Simulation summary

Q: What does r2SCAN+rVV10 give for Ru2SiO7 [I-4m2]?
A: The enthalpy of formation is -1.5 eV/atom.

Task: estimate the r2SCAN+rVV10 result for orthorhombic Sb2Si2Te [No. 36].
Answer: enthalpy of formation 0.1 eV/atom

Q: What does DFT-r2SCAN give for monoclinic Bi3Ca3Rh [No. 12]?
A: The enthalpy of formation is -0.8 eV/atom.

Task: estimate the r2SCAN+rVV10 result for tetragonal O6ReU [No. 123].
Answer: enthalpy of formation -2.3 eV/atom

Q: What does DFT-r2SCAN give for tetragonal SiTi2Zr [No. 139]?
A: The enthalpy of formation is -0.5 eV/atom.

Q: What does DFT-r2SCAN give for UTi [P6/mmm]?
A: The enthalpy of formation is -0.1 eV/atom.

Task: estimate the DFT-r2SCAN result for tetragonal Ga2S4Zn [No. 122].
Answer: enthalpy of formation -0.8 eV/atom

Task: estimate the DFT-r2SCAN result for CuV3Se6 [P-1].
Answer: enthalpy of formation -0.8 eV/atom

Task: estimate the DFT-PBEsol result for rhombohedral Al3Cu2Ni8Ta2Zn5 [No. 160].
Answer: enthalpy of formation -0.3 eV/atom

Q: What does DFT-r2SCAN give for rhombohedral N5NbNiTi2 [No. 160]?
A: The enthalpy of formation is -1.0 eV/atom.

Q: What does DFT-r2SCAN give for Au4O5Te [I-4m2]?
A: The enthalpy of formation is -0.3 eV/atom.

Task: estimate the r2SCAN+rVV10 result for monoclinic FeGePdS4Sn [No. 7].
Answer: enthalpy of formation -0.5 eV/atom

Task: estimate the r2SCAN+rVV10 result for triclinic NO5P [No. 2].
Answer: enthalpy of formation -1.2 eV/atom

Task: estimate the r2SCAN+rVV10 result for cubic MgSe [No. 216].
Answer: enthalpy of formation -1.3 eV/atom
Measurements on MgSe (NaCl type (B1), Fm-3m) find a formation enthalpy of -272 kJ/mol (298 K).

Task: estimate the DFT-r2SCAN result for triclinic La3MoO6 [No. 2].
Answer: enthalpy of formation -3.3 eV/atom

Q: What does r2SCAN+rVV10 give for monoclinic Se [No. 14] (treated as non-magnetic)?
A: The enthalpy of formation is 0.0 eV/atom.
As measured, Se (monoclinic, P21/c) has a formation enthalpy of 0.0222 eV/atom (298.15 K, relative to trigonal Se, calorimetric thermodynamic cycle).

Task: estimate the r2SCAN+rVV10 result for triclinic BiS7Ta2 [No. 2].
Answer: enthalpy of formation -0.8 eV/atom

Task: estimate the DFT-r2SCAN result for LaYCrO6 [C2].
Answer: enthalpy of formation -3.0 eV/atom

Q: What does DFT-r2SCAN give for Sr2LaSi [Pnma]?
A: The enthalpy of formation is -0.3 eV/atom.

Q: What does DFT-r2SCAN give for tetragonal InMg3Sr [No. 107]?
A: The enthalpy of formation is -0.2 eV/atom.

Task: estimate the r2SCAN+rVV10 result for orthorhombic AuO6SbZn2 [No. 55].
Answer: enthalpy of formation -1.3 eV/atom

Q: What does r2SCAN+rVV10 give for tetragonal MgNi4S5 [No. 139]?
A: The enthalpy of formation is -0.7 eV/atom.

Q: What does r2SCAN+rVV10 give for CoGaSb2 [Cmce]?
A: The enthalpy of formation is 0.1 eV/atom.

Q: What does DFT-r2SCAN give for monoclinic BCoGa [No. 13]?
A: The enthalpy of formation is -0.1 eV/atom.

Q: What does r2SCAN+rVV10 give for trigonal BiCo2Hf [No. 143]?
A: The enthalpy of formation is -0.2 eV/atom.

Q: What does r2SCAN+rVV10 give for tetragonal F2SeZr [No. 119]?
A: The enthalpy of formation is -3.0 eV/atom.

Task: estimate the DFT-PBEsol result for rhombohedral Nb2O3 [No. 167].
Answer: enthalpy of formation -2.3 eV/atom

Q: What does r2SCAN+rVV10 give for cubic Se2V [No. 205]?
A: The enthalpy of formation is -0.8 eV/atom.

Q: What does r2SCAN+rVV10 give for orthorhombic MgSe5Si2 [No. 51]?
A: The enthalpy of formation is -0.7 eV/atom.

Q: What does DFT-r2SCAN give for orthorhombic BaO6PbZr2 [No. 44]?
A: The enthalpy of formation is -3.1 eV/atom.

Task: estimate the DFT-r2SCAN result for hexagonal ordered Sn0.5Ge0.5 [No. 186].
Answer: enthalpy of formation 0.0 eV/atom

Task: estimate the DFT-r2SCAN result for rhombohedral B3Zr5 [No. 166].
Answer: enthalpy of formation -0.4 eV/atom